DFT results

r2SCAN predicts that ordered ZnS0.5Se0.5 (P-4m2) has a static relative permittivity of 9.0.